We ran DFT (r2SCAN) on rhombohedral Mg<sub>2</sub>ScAu<sub>2</sub>Ga<sub>2</sub> in R-3m, #166 and found that its density of states within about 0.2 eV of the Fermi level is 0.304 states/eV per atom.
When trigonal Hf<sub>4</sub>SnS<sub>3</sub>Se<sub>7</sub> in P3m1, #156 (+0.8% strain applied along the [1-100] axis) is calculated with HSE06+D3, the lattice constant a is 3.732 Å, the lattice constant c is 31.26 Å, the density is 6.557 g/cm³, the mean distance to the nearest neighbour is 2.617 Å, the shortest distance from S to its first shell of neighbours is 2.541 Å and the longest distance from S to its first shell of neighbours is 2.592 Å.
When Au5Cu3 in I4mm (at 4 GPa) is calculated with DFT (r2SCAN), the change in volume is -2.404 %.
We ran rVV10 on monoclinic Pd<sub>3</sub>TaTeSe<sub>7</sub> in Pm, #6 and found that its density of states within about 0.4 eV of the Fermi level is 0.451 states/eV per atom.
When triclinic C<sub>6</sub>H<sub>6</sub>Cl<sub>2</sub>N<sub>2</sub>O in P-1, #2 is calculated with r2SCAN+D3(BJ), the energy of formation is -0.2 eV/atom.
When Al7P2As3Bi2 in R3m (+0.8% biaxial strain in the (0001) plane) is calculated with hybrid DFT (HSE06), the theoretical band gap is 0.4 eV.
When trigonal Cs<sub>2</sub>LiCrH<sub>6</sub> in P-3m1, #164 (spins antiparallel between neighbouring (0001) planes) is calculated with hybrid DFT (HSE06), the net moment is 0.0 μB/atom.
When rhombohedral Cs<sub>3</sub>MoO<sub>3</sub>H<sub>3</sub> in R3, #146 (+2% strain applied along the [1-100] axis) is calculated with r2SCAN0 (remark: doubtful: the cells may differ in a second way, such as a distortion that only some of them made, so their differences needn't come from the stated change), the theoretical smallest direct gap is 5.113 eV.